Relaxed structures from a DFT study of these cases:
- bis(ethylcyclopentadienyl)ruthenium adsorbed on a full inhibitor layer of 1,3-diisopropylimidazol-2-ylidene (bound by IiPr → C9H15N2* + ½ H2; 1.9 per nm²) on bare Ru(0001)
- the reaction Ru(EtCp)2 → C14H17Ru* + H* (by C-H scission; Ru(EtCp)2 = bis(ethylcyclopentadienyl)ruthenium) at a full inhibitor layer of 1,3-diisopropylimidazol-2-ylidene (bound by IiPr → C9H15N2* + ½ H2; 1.9 per nm²) on bare Ru(0001)
- the reaction [C9H15N2]* + Ru(EtCp)2 → EtCp* + [C9H15N2]Ru(EtCp)* (Ru(EtCp)2 = bis(ethylcyclopentadienyl)ruthenium) at a full inhibitor layer of 1,3-diisopropylimidazol-2-ylidene (bound by IiPr → C9H15N2* + ½ H2; 1.9 per nm²) on bare Ru(0001)
- bis(ethylcyclopentadienyl)ruthenium adsorbed on a full inhibitor layer of 1,3-diisopropylimidazol-2-ylidene (bound by IiPr → C9H15N2* + ½ H2; 1.9 per nm²), less one molecule per cell, on bare Ru(0001)
- the reaction Ru(EtCp)2 → C14H17Ru* + H* (by C-H scission; Ru(EtCp)2 = bis(ethylcyclopentadienyl)ruthenium) at a full inhibitor layer of 1,3-diisopropylimidazol-2-ylidene (bound by IiPr → C9H15N2* + ½ H2; 1.9 per nm²), less one molecule per cell, on bare Ru(0001)

They can include metastable forms and reference structures, such as a clean host or a free molecule. Learned potentials proposed many of the starting structures, and made any amorphous part.

A slab (C32H48N4Ru101), relaxed in r2SCAN+rVV10 with the first 50 atoms held:
185
Lattice="13.485 0 0 -6.7425 11.6784 0 0 0 27.5" pbc="T T F"
Ru 0 1.557 6
Ru 2.697 1.557 6
Ru 5.394 1.557 6
Ru 8.091 1.557 6
Ru 10.788 1.557 6
Ru -1.349 3.893 6
Ru 1.348 3.893 6
Ru 4.045 3.893 6
Ru 6.742 3.893 6
Ru 9.439 3.893 6
Ru -2.697 6.229 6
Ru 0 6.229 6
Ru 2.697 6.229 6
Ru 5.394 6.229 6
Ru 8.091 6.229 6
Ru -4.046 8.564 6
Ru -1.349 8.564 6
Ru 1.348 8.564 6
Ru 4.045 8.564 6
Ru 6.742 8.564 6
Ru -5.394 10.9 6
Ru -2.697 10.9 6
Ru 0 10.9 6
Ru 2.697 10.9 6
Ru 5.394 10.9 6
Ru 1.348 0.779 8.126
Ru 4.045 0.779 8.126
Ru 6.742 0.779 8.126
Ru 9.439 0.779 8.126
Ru 12.136 0.779 8.126
Ru 0 3.114 8.126
Ru 2.697 3.114 8.126
Ru 5.394 3.114 8.126
Ru 8.091 3.114 8.126
Ru 10.788 3.114 8.126
Ru -1.349 5.45 8.126
Ru 1.348 5.45 8.126
Ru 4.045 5.45 8.126
Ru 6.742 5.45 8.126
Ru 9.439 5.45 8.126
Ru -2.697 7.786 8.126
Ru 0 7.786 8.126
Ru 2.697 7.786 8.126
Ru 5.394 7.786 8.126
Ru 8.091 7.786 8.126
Ru -4.046 10.121 8.126
Ru -1.349 10.121 8.126
Ru 1.348 10.121 8.126
Ru 4.045 10.121 8.126
Ru 6.742 10.121 8.126
Ru 0.014 1.56 10.246
Ru 8.09 1.554 10.246
Ru 10.795 1.576 10.229
Ru 1.351 3.889 10.247
Ru -2.693 6.218 10.249
Ru 2.698 6.238 10.247
Ru 8.09 6.223 10.237
Ru -4.065 8.574 10.245
Ru -1.355 8.566 10.242
Ru 4.042 8.566 10.231
Ru 6.735 8.566 10.23
Ru -5.402 10.898 10.244
Ru 2.699 10.893 10.231
Ru 5.394 10.89 10.227
Ru 2.7 1.567 10.253
Ru 5.401 1.56 10.263
Ru -1.345 3.893 10.253
Ru 4.036 3.902 10.265
Ru 6.751 3.878 10.253
Ru 9.41 3.867 10.277
Ru 0.006 6.232 10.251
Ru 5.391 6.222 10.252
Ru 1.345 8.561 10.255
Ru -2.694 10.901 10.254
Ru 0.001 10.905 10.268
Ru 9.579 0.712 12.29
Ru 4.099 0.796 12.304
Ru 12.122 0.784 12.266
Ru -0.01 3.104 12.278
Ru 2.718 3.094 12.301
Ru 5.334 3.1 12.322
Ru 10.823 3.116 12.302
Ru -1.344 5.426 12.281
Ru 9.433 5.413 12.283
Ru 6.736 5.476 12.299
Ru 8.124 7.716 12.316
Ru -2.739 7.787 12.288
Ru -0.043 7.812 12.327
Ru 5.443 7.791 12.28
Ru -1.341 10.147 12.292
Ru 1.361 10.138 12.31
Ru 4.068 10.105 12.277
Ru 6.668 0.714 12.383
Ru 1.343 0.834 12.354
Ru 1.311 5.423 12.366
Ru 4.08 5.459 12.372
Ru 2.684 7.835 12.355
Ru -4.011 10.119 12.35
Ru 6.703 10.086 12.382
Ru 8.116 3.079 12.561
H 6.663 3.935 13.287
C 2.562 6.566 13.918
C -5.569 10.69 13.871
C -4.261 7.525 14.154
H -3.119 7.579 14.202
Ru 8.418 0.996 14.332
H 4.852 7.786 14.448
N 1.145 0.332 14.496
H 12.567 0.514 14.521
H 10.78 3.377 14.54
H -1.319 5.343 14.538
N 1.441 5.864 14.521
C -0.129 7.841 14.457
N -4.469 9.993 14.518
C 8.532 3.045 14.624
N 3.748 6.026 14.563
H 9.031 6.555 14.636
H 1.858 9.655 14.685
H -1.148 8.066 14.786
H 0.466 8.69 14.767
H 0.095 2.74 14.888
H 6.466 5.928 14.902
H 4.099 11 14.921
C 9.819 3.63 15.001
H 5.56 3.621 15.115
C -4.727 8.626 15.096
C 0.32 6.609 15.204
C 4.635 7.037 15.235
H 7.669 8.572 15.174
C 1.939 10.584 15.235
C 2.34 0.447 15.257
C -0.111 0.641 15.264
C -3.769 10.95 15.287
H 6.104 2.014 15.375
C 1.996 4.857 15.351
C 3.32 4.969 15.397
H -0.868 10.354 15.364
C 3.167 11.287 15.387
C -0.843 5.684 15.475
H 2.648 1.397 15.665
C -0.108 2.072 15.736
C 7.602 3.474 15.687
C 5.914 6.406 15.717
H -2.827 10.705 15.738
C 6.183 3.022 15.797
H 1.364 4.147 15.848
H 4.022 4.37 15.943
H -1.597 6.246 16.026
H 2.943 8.16 15.993
H 6.343 10.305 15.99
C 0.933 11.256 16.006
H -1.089 2.33 16.138
H -0.591 4.795 16.053
C 9.677 0.716 16.234
C 9.667 4.358 16.158
H 0.754 6.898 16.176
H 6.552 7.177 16.153
C -0.463 10.817 16.269
C 3.884 7.743 16.354
H -3.023 8.473 16.43
C 6.439 11.318 16.392
H 5.67 0.025 16.475
H 10.386 1.474 16.524
H 0.635 2.234 16.523
H 5.73 5.669 16.497
C -4.115 8.471 16.482
C 8.308 0.678 16.63
C 8.301 4.242 16.586
H 10.437 4.888 16.699
H 4.489 8.568 16.736
H 9.062 7.501 16.878
H 5.529 11.552 16.947
H -6.203 11.347 17.086
H 4.576 2.638 17.206
C 5.598 3.03 17.205
H 3.677 7.059 17.181
H 0.014 8.934 17.239
H -4.439 9.25 17.176
H 7.833 1.394 17.279
H 7.908 4.67 17.501
C -0.534 9.853 17.457
H 5.569 4.027 17.65
H -1.566 9.586 17.694
H 6.181 2.405 17.885
H -0.091 10.306 18.346

A slab (C32H48N4Ru101), relaxed in r2SCAN+rVV10 with the first 50 atoms held:
185
Lattice="13.485 0 0 -6.7425 11.6784 0 0 0 27.5" pbc="T T F"
Ru 0 1.557 6
Ru 2.697 1.557 6
Ru 5.394 1.557 6
Ru 8.091 1.557 6
Ru 10.788 1.557 6
Ru -1.349 3.893 6
Ru 1.348 3.893 6
Ru 4.045 3.893 6
Ru 6.742 3.893 6
Ru 9.439 3.893 6
Ru -2.697 6.229 6
Ru 0 6.229 6
Ru 2.697 6.229 6
Ru 5.394 6.229 6
Ru 8.091 6.229 6
Ru -4.046 8.564 6
Ru -1.349 8.564 6
Ru 1.348 8.564 6
Ru 4.045 8.564 6
Ru 6.742 8.564 6
Ru -5.394 10.9 6
Ru -2.697 10.9 6
Ru 0 10.9 6
Ru 2.697 10.9 6
Ru 5.394 10.9 6
Ru 1.348 0.779 8.126
Ru 4.045 0.779 8.126
Ru 6.742 0.779 8.126
Ru 9.439 0.779 8.126
Ru 12.136 0.779 8.126
Ru 0 3.114 8.126
Ru 2.697 3.114 8.126
Ru 5.394 3.114 8.126
Ru 8.091 3.114 8.126
Ru 10.788 3.114 8.126
Ru -1.349 5.45 8.126
Ru 1.348 5.45 8.126
Ru 4.045 5.45 8.126
Ru 6.742 5.45 8.126
Ru 9.439 5.45 8.126
Ru -2.697 7.786 8.126
Ru 0 7.786 8.126
Ru 2.697 7.786 8.126
Ru 5.394 7.786 8.126
Ru 8.091 7.786 8.126
Ru -4.046 10.121 8.126
Ru -1.349 10.121 8.126
Ru 1.348 10.121 8.126
Ru 4.045 10.121 8.126
Ru 6.742 10.121 8.126
Ru 0.008 1.562 10.239
Ru 8.084 1.554 10.243
Ru 10.8 1.562 10.223
Ru -1.337 3.901 10.245
Ru 1.352 3.887 10.244
Ru 8.101 6.215 10.249
Ru -4.071 8.571 10.247
Ru 1.347 8.566 10.241
Ru 4.043 8.564 10.231
Ru 6.731 8.565 10.234
Ru -5.405 10.899 10.235
Ru -2.687 10.906 10.237
Ru 2.694 10.891 10.23
Ru 5.4 10.89 10.234
Ru 2.696 1.566 10.254
Ru 5.395 1.559 10.251
Ru 4.042 3.902 10.265
Ru 6.751 3.879 10.258
Ru 9.419 3.875 10.266
Ru -2.712 6.215 10.256
Ru 0.019 6.244 10.252
Ru 2.701 6.239 10.25
Ru 5.396 6.224 10.251
Ru -1.354 8.566 10.252
Ru 0.003 10.899 10.265
Ru 9.556 0.687 12.28
Ru 4.089 0.797 12.301
Ru 12.103 0.777 12.259
Ru -0.011 3.121 12.273
Ru 2.725 3.104 12.295
Ru 5.351 3.095 12.319
Ru 10.847 3.083 12.307
Ru -1.298 5.477 12.294
Ru 6.75 5.471 12.303
Ru -2.767 7.823 12.284
Ru -0.061 7.788 12.333
Ru 5.443 7.801 12.282
Ru 8.108 7.753 12.332
Ru -4.01 10.144 12.301
Ru -1.342 10.137 12.293
Ru 1.346 10.116 12.325
Ru 4.063 10.103 12.275
Ru 6.642 0.697 12.388
Ru 1.318 0.852 12.363
Ru 1.351 5.398 12.36
Ru 9.439 5.378 12.372
Ru 4.1 5.459 12.375
Ru 2.684 7.829 12.356
Ru 6.701 10.109 12.389
Ru 8.107 3.062 12.501
H 6.65 3.93 13.314
C 2.636 6.528 13.893
C -5.64 10.91 13.856
H 10.792 2.984 14.163
C 9.789 3.564 14.168
H -1.231 5.939 14.161
C -0.661 6.94 14.183
H -3.314 7.667 14.247
C -4.435 7.816 14.232
Ru 8.266 0.839 14.318
H 4.842 7.849 14.424
N -4.455 10.294 14.445
N 1 0.532 14.506
H 12.414 0.662 14.531
N 1.533 5.829 14.544
C 8.593 2.818 14.582
N 3.834 6.034 14.551
H 8.694 6.916 14.724
H -1.376 7.603 14.682
H 1.612 9.463 14.651
H 3.951 10.777 14.825
H -0.09 2.933 14.904
C 9.776 4.823 14.865
H 6.505 6.012 14.893
H -2.854 5.469 14.984
C -4.695 8.984 15.144
C 2.22 0.744 15.2
C 0.446 6.659 15.172
C 4.668 7.093 15.215
C 1.774 10.397 15.185
C -3.778 11.315 15.159
C -0.258 0.816 15.265
C 3.028 11.075 15.306
C 2.115 4.834 15.365
C 3.44 4.96 15.381
H 0.92 7.606 15.449
H 7.725 8.995 15.396
H -0.955 10.029 15.527
H -2.775 11.165 15.511
H 2.472 1.718 15.588
C 7.943 3.626 15.583
H 5.869 3.839 15.602
C -0.295 2.249 15.74
C 5.977 6.537 15.695
H 1.506 4.094 15.847
C 8.668 4.793 15.755
H 4.165 4.346 15.886
H 6.397 2.241 15.983
H 6.61 7.359 16.033
H 2.953 8.179 15.977
H 6.234 10.479 15.99
C 0.819 11.077 16.002
H -1.288 2.487 16.126
C 9.585 0.5 16.167
C 6.62 3.292 16.182
H -0.554 5.034 16.214
H -2.81 8.864 16.198
C 3.894 7.765 16.338
H 10.322 1.243 16.428
H 8.414 5.59 16.443
C -0.102 6.004 16.437
C -3.879 8.874 16.425
C -0.522 10.562 16.382
C 6.333 11.488 16.396
H 0.424 2.419 16.547
H 5.833 5.862 16.538
C 8.225 0.498 16.599
H -1.178 11.405 16.62
H 4.485 8.589 16.743
H -0.888 6.647 16.835
H -4.122 7.925 16.906
H 12.185 0.029 16.985
H 3.689 7.06 17.148
H -4.08 9.682 17.132
H -6.284 11.521 17.059
H 0.657 5.877 17.212
H 7.786 1.194 17.295
H 0.254 8.804 17.396
C -0.412 9.644 17.604
C 6.483 3.599 17.67
H 6.753 4.631 17.902
H -1.385 9.246 17.9
H 5.459 3.436 18.019
H 7.143 2.965 18.267
H 0.003 10.19 18.453

A slab (C18H30N4Ru100), relaxed in r2SCAN+rVV10 with the first 50 atoms held:
152
Lattice="13.485 0 0 -6.7425 11.6784 0 0 0 25" pbc="T T F"
Ru 0 1.557 6
Ru 2.697 1.557 6
Ru 5.394 1.557 6
Ru 8.091 1.557 6
Ru 10.788 1.557 6
Ru -1.349 3.893 6
Ru 1.348 3.893 6
Ru 4.045 3.893 6
Ru 6.742 3.893 6
Ru 9.439 3.893 6
Ru -2.697 6.229 6
Ru 0 6.229 6
Ru 2.697 6.229 6
Ru 5.394 6.229 6
Ru 8.091 6.229 6
Ru -4.046 8.564 6
Ru -1.349 8.564 6
Ru 1.348 8.564 6
Ru 4.045 8.564 6
Ru 6.742 8.564 6
Ru -5.394 10.9 6
Ru -2.697 10.9 6
Ru 0 10.9 6
Ru 2.697 10.9 6
Ru 5.394 10.9 6
Ru 1.348 0.779 8.126
Ru 4.045 0.779 8.126
Ru 6.742 0.779 8.126
Ru 9.439 0.779 8.126
Ru 12.136 0.779 8.126
Ru 0 3.114 8.126
Ru 2.697 3.114 8.126
Ru 5.394 3.114 8.126
Ru 8.091 3.114 8.126
Ru 10.788 3.114 8.126
Ru -1.349 5.45 8.126
Ru 1.348 5.45 8.126
Ru 4.045 5.45 8.126
Ru 6.742 5.45 8.126
Ru 9.439 5.45 8.126
Ru -2.697 7.786 8.126
Ru 0 7.786 8.126
Ru 2.697 7.786 8.126
Ru 5.394 7.786 8.126
Ru 8.091 7.786 8.126
Ru -4.046 10.121 8.126
Ru -1.349 10.121 8.126
Ru 1.348 10.121 8.126
Ru 4.045 10.121 8.126
Ru 6.742 10.121 8.126
Ru 1.347 3.886 10.241
Ru 6.743 3.885 10.242
Ru -2.694 6.223 10.24
Ru 2.7 6.241 10.247
Ru 5.392 6.224 10.245
Ru 8.09 6.226 10.246
Ru -4.07 8.578 10.245
Ru -1.345 8.57 10.249
Ru 1.354 8.574 10.24
Ru 4.037 8.567 10.244
Ru 6.732 8.565 10.232
Ru -5.408 10.901 10.243
Ru 5.389 10.892 10.245
Ru 0.002 1.56 10.256
Ru 2.697 1.562 10.264
Ru 5.393 1.556 10.263
Ru 8.091 1.553 10.251
Ru 10.777 1.563 10.258
Ru -1.351 3.896 10.258
Ru 4.048 3.891 10.253
Ru 9.444 3.885 10.253
Ru 0.012 6.238 10.253
Ru -2.693 10.904 10.253
Ru 0.001 10.894 10.257
Ru 2.697 10.901 10.254
Ru 4.086 0.795 12.307
Ru 6.742 0.768 12.311
Ru 9.432 0.764 12.306
Ru 12.087 0.794 12.286
Ru -0.024 3.112 12.286
Ru 2.712 3.094 12.298
Ru 5.417 3.093 12.298
Ru 8.091 3.107 12.305
Ru 10.788 3.102 12.309
Ru 1.348 5.406 12.333
Ru 6.77 5.423 12.279
Ru 9.428 5.392 12.28
Ru -1.323 5.455 12.332
Ru 8.12 7.731 12.325
Ru -2.746 7.817 12.269
Ru -0.05 7.778 12.345
Ru 5.435 7.808 12.281
Ru -4.012 10.136 12.342
Ru -1.314 10.141 12.297
Ru 1.347 10.115 12.313
Ru 4.043 10.114 12.307
Ru 1.325 0.839 12.365
Ru 4.114 5.431 12.356
Ru 2.707 7.834 12.396
Ru 6.695 10.085 12.379
C 2.767 6.474 13.894
C -5.612 10.741 13.873
H -1.23 5.941 14.243
C -0.589 6.896 14.216
C -4.308 7.605 14.182
H -3.171 7.641 14.193
H 12.454 0.536 14.435
H 5.262 7.477 14.441
N 1.043 0.367 14.514
N 1.636 5.78 14.499
N 3.943 5.859 14.495
N -4.474 10.082 14.504
H 8.975 6.641 14.668
H -1.239 7.62 14.719
H -0.068 2.784 14.887
H 6.537 5.331 14.854
C -4.716 8.724 15.127
C -0.253 0.667 15.212
C 2.165 4.688 15.228
C 3.5 4.727 15.221
C 0.57 6.626 15.154
C 4.927 6.744 15.201
C 2.226 0.525 15.282
H 7.685 8.679 15.271
C -3.807 11.071 15.272
H 1.061 7.581 15.367
H 1.517 3.943 15.649
H 4.207 4.013 15.611
H 2.486 1.482 15.705
C -0.299 2.091 15.706
C 6.122 5.943 15.667
H -2.829 10.886 15.682
H 3.463 8.161 15.908
H 6.158 10.321 15.865
H -1.311 2.318 16.046
H 6.9 6.627 16.007
H -0.41 5.049 16.285
C 4.243 7.515 16.316
C 6.214 11.322 16.299
H -2.943 8.627 16.385
H 0.388 2.252 16.544
H 5.87 5.284 16.502
C 0.098 6.001 16.462
C -4.031 8.608 16.484
H 4.976 8.143 16.827
H 5.253 11.542 16.768
H -0.626 6.679 16.917
H -4.305 7.646 16.921
H 3.804 6.835 17.052
H -6.496 11.342 17.069
H 0.912 5.847 17.173
H -4.336 9.397 17.174
